DFT results

* CdPbO2 (P4mm): PBE0@PBE calculated smallest direct gap 3.675 eV
* boron nitride, two-dimensional crystal, uniaxial strain εxx = +2.4%, x ∥ shortest lattice vector: r2SCAN calculated smallest direct gap 5.296 eV
* ζ-niobium pentoxide: BLYP calculated smallest direct gap 2.786 eV; vs measured: Nb2O5 (orthorhombic, Pbam): band gap = 3.5 eV
* Li2ClF (P4/mmm), +3% uniaxial strain along [100]: PBE+D3(BJ) calculated smallest direct gap 6.558 eV